Q: What does HSE06 on r²SCAN geometries give for a Zn atom (neighbours O at 1.95, 1.99, 2.13 and 2.28 Å; H at 1.69 Å; nearest metal Ga at 2.79 Å; 1.69 Å from the defect) at interstitial H (charge -1; as H on metal; nearest metals Zn at 1.7 Å, Ga at 1.9 Å, Zn at 2.4 Å, Ga at 2.5 Å and In at 3.4 Å) in a-In–Ga–Zn–O with cation ratio In:Ga:Zn = 1:2:1 (remark: such values missed their lab check; a learned potential made the glass; usually not the lowest form at this charge)?
A: The ⁶⁷Zn NMR quadrupolar coupling parameter C_Q is 20.4 MHz and the asymmetry ηQ of the quadrupole coupling tensor is 0.72.

Task: estimate the r²SCAN+rVV10 result for a free-standing (001) slab of antipolar orthorhombic (Pbca) HfO₂ with 6 cation layers (indices based on a 10.0 × 5.2 × 5.0 Å unit cell, +3% in-plane biaxial strain, no adsorbates) (remark: not checked against measurements; it may have no barrier to the lower form; only metastable).
Answer: average metal–oxygen bond distance for surface O bonded to 4 cations 2.27 Å and Bader partial charge averaged over surface oxygen atoms bridging 4 cations -1.39 e

Task: estimate the DD-PBE0 on HSE06 geometries result for F_O–P_Si in sinoite (disilicon dinitride oxide) (charge -1, spin 1/2, about C1 symmetry, nucleus: F with 1 Si at 1.59 Å, part of the defect, 3.33 Å from the atom with the most spin) (remark: this charge is never the stable one).
Answer: ¹⁹F isotropic hfc constant -0.83 MHz, axial component b of the fluorine-19 hyperfine interaction (A∥ = a_iso + 2b) 1.05 MHz and spin density integrated over the atom's Voronoi cell 0.000 electrons

Task: estimate the HSE06 on r²SCAN geometries result for an O atom (bonded to 2 In and 2 Ga; 2.68 Å from the defect) at an O vacancy holding one H (charge +1; as H on metal; the missing O was bonded to 1 In, 2 Ga and 1 Zn; nearest metals Ga at 1.9 Å, In at 2.4 Å, Zn at 2.5 Å, Ga at 2.6 Å and Ga at 3.5 Å) in a-In–Ga–Zn–O with cation ratio In:Ga:Zn = 3:2:1 (remark: such values missed their lab check; a learned potential made the glass).
Answer: ¹⁷O quadrupole coupling C_Q (eQV_zz/h) 3.37 MHz

Q: What does LDA give for wurtzite ZnS alloyed with Ca at 41.7% of the cation sites (fully relaxed, single Zn₂₈Ca₂₀S₄₈ SQS, single domain) (remark: not checked against measurements)?
A: The e33 is 1.25 C/m², the e31 is -0.29 C/m², the e15 is -0.11 C/m² and the effective piezoelectric stress coefficient e31,f of a clamped film is -1.15 C/m².

Q: What does r²SCAN+rVV10//rev-vdW-DF2 give for Ir(CH2CHCHCH2)Cp adsorbed on Ir(211) precovered with 1.6 (Cp) per nm² (in-plane cell area 1.82 nm²) (remark: the same calculation in rev-vdW-DF2 missed its lab check on clean surfaces)?
A: The formation energy (against Ir(CH2CHCHCH2)Cp(g)) is -4.30 eV and the ΔE_ads relative to the clean surface (positive = weaker adsorption) is 0.80 eV.

Task: estimate the r²SCAN result for Bi migration by the vacancy mechanism in MoN (Pnma) (on Mo's site, paired with a vacancy of Mo, axes b < c < a) (remark: this method missed its lab check; the perfect host can distort, which makes this less sure; a structure wasn't relaxed in its final electronic state).
Answer: activation energy for diffusion with a frozen-in vacancy concentration 1.60 eV

Task: estimate the r²SCAN-D4//ωB97X-D3(BJ) result for the reaction of SiF(CH₃)₂(N(CH₃)₂) with HF in the gas phase to give SiF₂(CH₃)(N(CH₃)₂) and CH₄.
Answer: reaction enthalpy ΔHr (298 K) -163.1 kJ/mol

Task: estimate the RPBE//rev-vdW-DF2 result for the reaction Si2H6* → SiH3SiH2* + H* on Ni-terminated δ-Ni2Si(100) (axes b < a < c) precovered with 2.9 CH2CHCH2 per nm² (1.05 nm² cell) (remark: not checked against measurements; the layer rearranges into a higher form than its reference, and a lower one may exist; it may split as it lands; an adsorbate has partly split).
Answer: reaction energy with each species adsorbed separately -0.16 eV

Task: estimate the r²SCAN result for an O atom (bonded to 1 In and 2 Ga; 2.84 Å from the defect) at an O vacancy holding one H (charge -1; as H on metal; the missing O was bonded to 3 In and 1 Ga; nearest metals Ga at 1.7 Å, In at 2.0 Å, In at 2.4 Å, In at 2.7 Å and In at 2.9 Å) in amorphous In-Ga oxide (In:Ga = 1:1) (remark: not checked against measurements; a learned potential made the glass; the structure isn't a minimum in HSE06; it may ionize in a larger cell; metals trap two of the electrons, and in HSE06 such forms are almost never as stable as charge +1; without the cell's charged background, about 0.2 eV higher per unit of positive charge; with the core hole its sign may differ).
Answer: initial-state O 1s binding energy relative to the average for oxygen in the defect-free film -0.03 eV and change in the atom's initial-state O 1s binding energy on introducing the defect -0.03 eV

Q: What does r²SCAN+rVV10 give for Ruddlesden-Popper Ba5Hf4O13 (stress-free, space group I4/mmm) (remark: not checked against measurements)?
A: The VBM O fraction is 0.99, the relative contribution of Hf orbitals to the CB edge is 0.88 and the relative contribution of Ba orbitals to the CB edge is 0.08.

Task: estimate the HSE06 result for S_Ge–Oᵢ in Ge (germanium) (at the measured lattice, charge +2, Cs symmetry, local vibrational mode: the highest of 3, an asymmetric Ge-O-Ge stretch).
Answer: harmonic wavenumber for a supercell of 64 lattice sites with single-k-point sampling 879 cm^-1

Q: What does r²SCAN+rVV10 give for the band of the symmetric C-H stretch of CH3 bonded to C (one mode per cell) at the reacting site after the step O-H* + O-Si(nPr)Cl2* → (O)2Si(nPr)Cl* + HCl (earlier: Si(nPr)Cl3 binds at O-H and loses Cl as HCl) on a-SiO₂ (4.1 OH/nm²) (in-plane cell area of 1.5 nm²) (remark: such values missed their lab check in r2SCAN+rVV10; one small patch, and a learned potential made the glass; the product may have lower forms)?
A: The wave number (harmonic) is 3015 cm^-1, the 0→1 transition wavenumber (Morse oscillator estimate) is 2887 cm^-1 and the ω_harm (D in place of H) is 2167 cm^-1.

Task: estimate the r²SCAN+rVV10//rev-vdW-DF2 result for AlCl₃/NiAl(100) (Al-terminated) (remark: the same calculation in rev-vdW-DF2 missed its lab check on binding energies).
Answer: harmonic free energy of adsorption at 10 Pa and 200 °C -1.66 eV, harmonic free energy of adsorption at 10 Pa and 300 °C -1.41 eV and harmonic free energy of adsorption at 10 Pa and 400 °C -1.17 eV

Q: What does HSE06 give for the point defect Tc_Si in beta-silicon nitride (charge -2, spin 1/2, about C1 symmetry, nucleus: Si with 4 N at 1.64 to 1.77 Å, 3.03 Å from the atom with the most spin) (remark: the isotropic part lacks core polarization)?
A: The isotropic part of the ²⁹Si hyperfine tensor is -13.4 MHz and the anisotropic part b of the silicon-29 hyperfine interaction (where A∥ = a + 2b) is -1.17 MHz.

Q: What does HSE06 give for Ca on Sn's site in rutile SnO2 (P42/mnm) (charge +1, spin 3/2, about Cs symmetry, nucleus: Sn with 6 O at 1.97 to 2.14 Å, 2.14 Å from the atom with the most spin) (remark: the ground state is unsure)?
A: The spin density integrated over the atom's Voronoi cell is -0.006 electrons, the l = 0 projected spin population in the atom's PAW sphere is -0.003 electrons, the net p-electron spin within the atom's projector augmented-wave sphere is -0.007 electrons, the atomic d spin population ρd (PAW sphere) is -0.003 electrons and the Nf↑ − Nf↓ in the atom's PAW sphere is 0.001 electrons.

Task: estimate the rev-vdW-DF2 result for chd adsorbed on Rh(111) precovered with 1.9 (Cp) per nm² (1.57 nm² cell, chd: 1,3-cyclohexadiene).
Answer: net adsorbate charge (Bader partitioning of the electron density) -0.24 e, ΔWF on adsorption -0.21 eV and highest unscaled harmonic adsorbate frequency ω_max 3006 cm^-1

Task: estimate the r²SCAN on r²SCAN+rVV10 geometries result for phosphorus-doped γ-InSe, R3m, with P substituting for 6.25% of the Se atoms (1.1×10²¹ /cm³) (3D bulk layered phase, charge-neutral ordered dopants, site bonded to 3 In, lower half of its layer along z, undoped r2SCAN+rVV10 cell, 3m dopant site, no spin-orbit) (remark: not checked against measurements; another form is close in energy, and other methods may prefer it).
Answer: free holes per dopant 1

Q: What does DD-PBE0 on HSE06 geometries give for Al_Hf–La_Hf in HfZrO₄ (HZO) (Pc) (polar orthorhombic phase, Hf and Zr in alternate (001) planes, charge -1, spin 1/2, about C1 symmetry, nucleus: Zr with 7 O at 2.02 to 2.28 Å, 2.28 Å from the atom with the most spin) (remark: this charge is never the stable one; the isotropic part is numerically unsure by about 3 MHz; the isotropic part lacks core polarization)?
A: The ⁹¹Zr Fermi contact term A_iso is 5.74 MHz.

Task: estimate the r²SCAN+rVV10 with PBEsol's Born charges and ε∞ result for perovskite CaTiO3 with 1 La for Ca and 1 K for Ca in 8 formula units (lowest arrangement found, stress-free, space group R3, pseudocubic axes a ≤ b ≤ c, single domain at 0 K and fixed strain) (remark: this method missed its lab check; the perovskite cell's tilts and polarity may come from its cation order; a very soft mode makes the permittivity uncertain along one axis; the cell is polar, so this may be a frozen ferroelectric's response; r2SCAN+rVV10 overestimates undoped CaTiO3's permittivity).
Answer: static relative permittivity εr (lowest principal value) 56.1, intermediate principal component of the diagonalized static dielectric tensor 188 and static relative permittivity εr (maximum principal value) 188

Task: estimate the DD-RSH-CAM result for the point defect Rh_Y in rhombohedral yttrium oxyfluoride (remark: the carriers may be the host's own; a charge may not be stable; a further charge may be stable).
Answer: maximum stable charge state 3 e and lowest stable charge state q -4 e

Task: estimate the HSE06 result for the point defect Pd_Mg in normal spinel magnesium aluminum oxide.
Answer: zero-phonon line (ZPL) for hole capture at q = -1 4.13 eV, Franck-Condon shift dFC for capture of a hole by a center of charge -1 1.06 eV, ⟨ħω⟩ (h⁺ capture, initial q = -1) 79 meV, lower bound on the electron–phonon coupling strength (Huang–Rhys S) for hole capture at defect charge -1 13.4, classical barrier ΔEb for non-radiative hole capture in the -1 charge state 2.22 eV and emission maximum assuming radiative hole capture by a center of charge -1 3.07 eV

Task: estimate the r²SCAN+rVV10 result for antipolar orthorhombic Pbca Hf₀.₅Zr₀.₅O₂ with a cerium cation fraction of 12.5% (lattice-matched to the polar phase's (001) plane under -2% biaxial strain, own minimum-energy orientation, cation disorder from a single Hf₁₄Zr₁₄Ce₄O₆₄ SQS) (remark: not checked against measurements).
Answer: energy above the polar Pca2_1 film -35.9 meV per formula unit

Task: estimate the r²SCAN+rVV10 result for (Zn, Zr) co-doped layered hexagonal AlN with 8.33% Zn and 8.33% Zr on the cation sites, layers held flat (epitaxial constraint: wurtzite-phase (0001), biaxial strain +3%, single quasirandom configuration, Al₄₀Zn₄Zr₄N₄₈).
Answer: CN_eff(Al) 4.0, average first-shell bond length of Al 1.902 Å, CN_eff(Zn) 4.2, average first-shell bond length of Zn 2.027 Å, CN_eff(Zr) 4.5 and average first-shell bond length of Zr 2.061 Å

Task: estimate the HISS result for a Ge dangling bond (backed by two Si and one Ge) near the interface of SiO2 on relaxed Si0.5Ge0.5(001) (0.5 Å into the Si0.5Ge0.5 from interface 2, total charge +1, reaction: Ge-H → bare Ge + H in a nearby bond) (remark: one path at one site in one model; the same calculation in HSE06 missed its lab check).
Answer: ETS (ref. neutral passivated site + h⁺ at the Si₀.₅Ge₀.₅ VBM) 2.56 eV

Task: estimate the DLPNO-CCSD(T)/CBS//B3LYP-D4 plus ωB97M-V/SMD solvation with no outer waters and a literature proton hydration energy result for the aqueous equilibrium [TiO(C3H4O4)(H2O)4]²⁺ ⇌ [TiO(C3H3O4)(H2O)3]⁺ + H2O + H⁺ (ligand, in any protonation state: malonate) (remark: the same calculation in ωB97M-V/SMD missed its lab check; the method's mean absolute error on like measurements is 4.4 log units).
Answer: ionisation constant pKa at 25 °C -7.9

Q: What does r²SCAN+rVV10 give for a single Ru adatom on 2 ML pseudomorphic Mo/Ru(0001) (remark: a lower site may have been missed; the adatom is partly embedded, or the surface buckles under it; the added element's arrangement is assumed)?
A: The minimum adatom–Mo distance in the ground-state adsorption geometry is 2.35 Å, the vertical distance above the outermost atom of the clean surface, at the minimum-energy site is 1.76 Å, the Bader charge q in the most favorable site is -0.53 e and the size of the adatom's Hirshfeld spin moment at its lowest-energy binding site is 0.00 μB.

Q: What does LDA give for the Σ7 (321) symmetric tilt boundary about [1̄11] in CsCl-type RuAl with manganese in place of ruthenium (solute concentration per unit boundary area: 3.0 nm⁻²)?
A: The Mn dopant magnetic moment is 2.67 μB.

Task: estimate the r²SCAN result for a Ga atom (bonded to 4 O; 3.40 Å from the defect) at an O vacancy holding one H (charge -1; as H on metal; the missing O was bonded to 1 In and 2 Ga; nearest metals Ga at 1.6 Å, In at 1.7 Å, Ga at 2.2 Å, Ga at 3.3 Å and In at 3.4 Å) in a-In-Ga-O (cation ratio In:Ga = 1:5) (remark: such values missed their lab check; a learned potential made the glass; metals trap two of the electrons, and in HSE06 such forms are almost never as stable as charge +1; includes a lasting rearrangement of the glass).
Answer: ⁷¹Ga QCC (C_Q) 13.5 MHz and asymmetry ηQ of the quadrupole coupling tensor 0.41

Q: What does transition-state theory on PBEsol with r²SCAN+rVV10's prefactor give for a lone Cr adatom at a square-microfaceted A step on Au(111) (remark: the same calculation in r2SCAN+rVV10 missed its lab check on barriers)?
A: The periphery-diffusion hopping rate per path along the foot of the step at 25 °C is 7600 s⁻¹, the periphery-diffusion hopping rate per path along the foot of the step at 100 °C is 440000 s⁻¹, the periphery-diffusion hopping rate per path along the foot of the step at 250 °C is 4.4e+07 s⁻¹ and the periphery-diffusion hopping rate per path along the foot of the step at 400 °C is 5.8e+08 s⁻¹.

Q: What does r²SCAN-D4/SMD//B3LYP-D4 give for the aqueous oxidation of the Si-Si bond of SiH2(OH)-SiH3 (a cluster model of silicon) by H2O2 with F⁻ (3 further explicit waters, etchant at 1 mol/L, its parts already together, multistep oxidation) (remark: this method missed its lab check; the change with temperature is unreliable)?
A: The log10 of the Eyring rate constant per bond (s⁻¹) at 80 °C and 1 M preassociated etchant is 4.1.

Q: What does LAK on r²SCAN geometries give for a Ga atom (bonded to 4 O; 1.63 Å from the defect) at an O vacancy (charge +2; the missing O was bonded to 3 Ga; nearest metals Ga at 1.6 Å, Ga at 2.5 Å, Ga at 2.7 Å, Ga at 3.2 Å and Ga at 3.3 Å) in amorphous form of Ga₂O₃ (remark: such values missed their lab check; a learned potential made the glass)?
A: The ⁷¹Ga QCC (C_Q) is 21.7 MHz.